With r²SCAN+rVV10 shifted to the HSE06 gap, we obtain for triclinic C15H14O2 (No. 2) a photon energy hν at the 1 per micron onset of direct absorption of 4.01 eV, a theoretical onset–gap separation (E_onset − E_gap) of 0.11 eV, a photon energy hν at the 10 per micron onset of direct absorption of 4.86 eV, a linear absorption coefficient (direct transitions, 589 nm) of 0.00 per μm and an ideal solar cell efficiency for a 0.5 μm thick absorber with direct absorption only of 0.0 %.
With r²SCAN+rVV10, we obtain for monoclinic Rb3Ba2USe6 (No. 12) an avg. Bader vol. (Rb) of 30.2 Å³, an avg. Bader vol. (Ba) of 28.5 Å³, an avg. Bader vol. (U) of 20.1 Å³ and an avg. Bader vol. (Se) of 42.2 Å³.
Calculations on CdInVCl6 (C2) with r²SCAN+U+rVV10 shifted to the HSE06 gap yield a theoretical onset–gap separation (E_onset − E_gap) of 0.18 eV, a photon energy hν at the 10 per micron onset of direct absorption of 1.84 eV, a linear absorption coefficient (direct transitions, 589 nm) of 11 per μm and an ideal solar cell efficiency for a 0.5 μm thick absorber with direct absorption only of 21.5 %.
Calculations on monoclinic Ca2Pd6Sn (No. 12) with r²SCAN yield a single-crystal elastic constant C44 of 19.2 GPa, a single-crystal elastic constant C55 of 43.3 GPa, a single-crystal elastic constant C66 of 40.6 GPa, a single-crystal elastic constant C15 of 3.2 GPa, a single-crystal elastic constant C25 of -2.9 GPa and a single-crystal elastic constant C35 of 3.4 GPa.
Calculations on ScMn6GaSn5 (P-6m2) with r²SCAN yield an avg. Bader charge (Sc) of 1.51 e, an avg. Bader charge (Mn) of 0.24 e, an avg. Bader charge (Ga) of -0.63 e and an avg. Bader charge (Sn) of -0.47 e.
Calculations on hexagonal Mg3Ga (No. 194) with r²SCAN yield an unscreened Drude plasma frequency ħω_p of 6.89 eV, an unscreened plasma energy (minimum over polarisation directions) of 6.77 eV, a lowest plasmon energy of 12.25 eV, a plasmonic figure of merit −ε′/ε″ at 633 nm of 0.80, an α_s (opaque sample) of 20 % and a daylight transmittance of a 10 nm film of 12 %.
Calculations on tetragonal ditantalum boride (No. 140) with r²SCAN yield an average imaginary part of the interband relative permittivity (800–2500 nm) of 28.
With r²SCAN, we obtain for cubic TiCoNiIn (No. 216) a bulk modulus B of 157 GPa.
Calculations on trigonal RbPbMn2Br8 (No. 147) with r²SCAN+U+rVV10 yield a V/N of 33.0 Å³/atom.
With HSE06, we obtain for tetragonal Na2USiO6 (No. 84) a theoretical smallest direct gap of 4.23 eV, a theoretical SOC-corrected band gap of 3.99 eV and a theoretical minimum direct band gap with spin-orbit coupling of 4.02 eV.
Calculations on monoclinic AcGaZrO5 (No. 15) with r²SCAN yield a nearest-neighbour bond length d(Ga–O) of 1.85 Å, a nearest-neighbour bond length d(Zr–O) of 2.02 Å and a nearest-neighbour bond length d(Ac–O) of 2.44 Å.
Calculations on rhombohedral Ba3Y4O9 (No. 155) with r²SCAN+SOC yield a spin-splitting energy ΔE (VB) of 0.00 meV and a conduction-band spin splitting of 0.00 meV.
With r²SCAN, we obtain for monoclinic SrPt2InSn (No. 11) an interband ε_2 at 0.5 eV of 69, an interband ε_2 at 0.75 eV of 50, an interband ε_2 at 1 eV of 35, an interband ε_2 at 1.25 eV of 27, an interband ε_2 at 1.5 eV of 24 and an interband ε_2 at 2 eV of 14.
Calculations on C25H28O4 (P1) with r²SCAN yield a r2SCAN-calculated gap in the absence of spin-orbit effects of 3.40 eV.
With HSE06, we obtain for orthorhombic Sr3PbSe4 (No. 47) a theoretical band gap of 2.50 eV.
With r²SCAN, we obtain for orthorhombic Ti3Ir (No. 71) an avg. Bader charge (Ti) of 0.82 e and an avg. Bader charge (Ir) of -2.45 e.